First-principles data

r2SCAN+rVV10 gives Ir_3 on NH-terminated TiN(111), NH filling every site of the next N layer (lowest-energy isomer identified, without surface reaction) (remark: this method missed its lab check; rests on an intact structure that is metastable against reacting with the surface; an idealized termination) a binding energy per atom against isolated adatoms (positive if bound) of 0.90 eV, an energy to detach one atom as an isolated adatom of 1.82 eV, an energy per atom relative to the bulk metal of 3.68 eV and a binding energy per atom against free atoms (positive if bound) of 3.90 eV.
RPBE predicts that a supported Rh_2 cluster on the θ-TaN(0001) surface with a complete NH layer in the next N positions (lowest-energy isomer identified, without surface reaction) (remark: the same calculation in r2SCAN+rVV10 missed its lab check; rests on an intact structure that is metastable against reacting with the surface; an idealized termination) has a binding energy per atom against isolated adatoms (positive if bound) of 0.74 eV, an energy to detach one atom as an isolated adatom of 1.48 eV, an energy per atom relative to the bulk metal of 3.32 eV and a binding energy per atom against free atoms (positive if bound) of 1.66 eV.
r2SCAN+rVV10 gives Pd6/Ru(0001) (lowest-energy isomer identified, without surface reaction) (remark: this method missed its lab check; a larger cell may hold a lower, longer shape) a binding energy per atom against isolated adatoms (positive if bound) of 0.36 eV, an energy to detach one atom as an isolated adatom of 0.60 eV, a binding energy per atom against free atoms (positive if bound) of 4.47 eV, an energy to split into adsorbed clusters of 4 and 2 atoms of 0.89 eV and an energy to split into adsorbed clusters of 3 and 3 atoms of 0.87 eV.
r2SCAN+rVV10 gives an Rh_6 cluster adsorbed on the α-cristobalite SiO2(101) surface at a coverage of 4.9 single silanols/nm² (lowest-energy isomer identified, without surface reaction) (remark: this method missed its lab check; may include a change of the surface itself) a binding energy per atom against isolated adatoms (positive if bound) of 1.90 eV, an energy per atom relative to the bulk metal of 2.62 eV and a binding energy per atom against free atoms (positive if bound) of 3.17 eV.
rev-vdW-DF2 gives W5 cluster on defective freestanding 1L-MoS2, with 1 of every 16 top-face S atoms missing (lowest-energy isomer identified, without surface reaction) (remark: the same calculation in r2SCAN+rVV10 missed its lab check; each separated part has a vacancy of its own; rests on an intact structure that is metastable against reacting with the surface) a binding energy per atom against isolated adatoms (positive if bound) of 0.97 eV, an energy to detach one atom as an isolated adatom of 1.88 eV and an energy to split into adsorbed clusters of 3 and 2 atoms of 2.70 eV.
DFT (PBEsol) predicts that a 6-atom Rh cluster on hydroxylated α-Al2O3(0001), with 15.3 bridging OH per nm² (lowest form found, unreacted with the surface) (remark: the same calculation in r2SCAN+rVV10 missed its lab check) has a binding energy per atom against isolated adatoms (positive if bound) of 2.44 eV, an energy to detach one atom as an isolated adatom of 3.01 eV, an energy per atom relative to the bulk metal of 2.69 eV, a binding energy per atom against free atoms (positive if bound) of 3.98 eV, an energy to split into adsorbed clusters of 4 and 2 atoms of 4.54 eV and an energy to split into adsorbed clusters of 3 and 3 atoms of 4.63 eV.
HSE06+D3(BJ)//r2SCAN+rVV10 gives Al_4/m-HfO2(-111) (clean surface) (lowest-energy isomer identified, without surface reaction) (remark: the same calculation in r2SCAN+rVV10 missed its lab check; rests on an intact structure that is metastable against reacting with the surface) a binding energy per atom against isolated adatoms (positive if bound) of 0.49 eV.
r2SCAN+rVV10 gives 2-atom Ti nucleus on H-terminated Si(111) (1 H per top Si) (most stable isomer identified, with any surface reaction) (remark: this method missed its lab check; it reacts with the surface, and a lower structure may well be missing) a binding energy per atom against isolated adatoms (positive if bound) of 1.05 eV, an energy per atom relative to the bulk metal of 1.39 eV and a binding energy per atom against free atoms (positive if bound) of 3.49 eV.
RPBE predicts that a 6-atom W cluster on Ag(111) (lowest form found, unreacted with the surface) (remark: the same calculation in r2SCAN+rVV10 missed its lab check; rests on an intact structure that is metastable against reacting with the surface) has a binding energy per atom against isolated adatoms (positive if bound) of 3.18 eV, an energy to detach one atom as an isolated adatom of 3.84 eV, an energy per atom relative to the bulk metal of 2.62 eV, a binding energy per atom against free atoms (positive if bound) of 5.03 eV, an energy to split into adsorbed clusters of 4 and 2 atoms of 4.56 eV and an energy to split into adsorbed clusters of 3 and 3 atoms of 3.96 eV.
DFT (PBEsol) predicts that W2/Rh(111) (lowest-energy isomer identified, without surface reaction) (remark: the same calculation in r2SCAN+rVV10 missed its lab check) has a binding energy per atom against isolated adatoms (positive if bound) of -0.11 eV, an energy to detach one atom as an isolated adatom of -0.23 eV, an energy per atom relative to the bulk metal of 1.99 eV and a binding energy per atom against free atoms (positive if bound) of 7.15 eV.
DFT (PBEsol) gives a 3-atom Ta cluster on Ti(0001) (lowest form found, unreacted with the surface) (remark: the same calculation in r2SCAN+rVV10 missed its lab check; the program warned about an electronic state; the slab's magnetism may be an artefact) a binding energy per atom against isolated adatoms (positive if bound) of 1.06 eV, an energy per atom relative to the bulk metal of 1.00 eV and a binding energy per atom against free atoms (positive if bound) of 7.93 eV.
HSE06+D3(BJ)//r2SCAN+rVV10 predicts that Al_4 cluster on uncovered β-Si3N4(0001) (lowest-energy isomer identified, without surface reaction) (remark: the same calculation in r2SCAN+rVV10 missed its lab check; the program warned about an electronic state; the surface is metastable, as it has a lower form) has a binding energy per atom against isolated adatoms (positive if bound) of -0.56 eV.
rev-vdW-DF2 predicts that Ni_2 on clean MgO(100) (lowest-energy isomer identified, without surface reaction) (remark: the same calculation in r2SCAN+rVV10 missed its lab check) has a binding energy per atom against isolated adatoms (positive if bound) of 0.57 eV, an energy to detach one atom as an isolated adatom of 1.14 eV and an energy per atom relative to the bulk metal of 2.50 eV.
DFT (PBEsol) predicts that Rh 6-mer on monolayer hexagonal BN (lowest-energy isomer identified, without surface reaction) (remark: the same calculation in r2SCAN+rVV10 missed its lab check) has a binding energy per atom against isolated adatoms (positive if bound) of 2.35 eV, an energy to detach one atom as an isolated adatom of 3.26 eV, an energy per atom relative to the bulk metal of 2.63 eV, a binding energy per atom against free atoms (positive if bound) of 4.05 eV, an energy to split into adsorbed clusters of 4 and 2 atoms of 4.37 eV and an energy to split into adsorbed clusters of 3 and 3 atoms of 5.67 eV.
DFT (PBEsol) predicts that a cluster of 6 Ti atoms on graphene (lowest-energy isomer identified, without surface reaction) (remark: the same calculation in r2SCAN+rVV10 missed its lab check) has a binding energy per atom against isolated adatoms (positive if bound) of 1.88 eV, an energy to detach one atom as an isolated adatom of 2.43 eV, an energy per atom relative to the bulk metal of 1.84 eV, a binding energy per atom against free atoms (positive if bound) of 3.98 eV, an energy to split into adsorbed clusters of 4 and 2 atoms of 2.65 eV and an energy to split into adsorbed clusters of 3 and 3 atoms of 2.26 eV.
rev-vdW-DF2 predicts that a 2-atom Cu cluster on bare bixbyite In2O3(111) (lowest form found, unreacted with the surface) (remark: the same calculation in r2SCAN+rVV10 missed its lab check; rests on an intact structure that is metastable against reacting with the surface) has a binding energy per atom against isolated adatoms (positive if bound) of -0.28 eV, an energy to detach one atom as an isolated adatom of -0.57 eV, an energy per atom relative to the bulk metal of 1.19 eV and a binding energy per atom against free atoms (positive if bound) of 2.41 eV.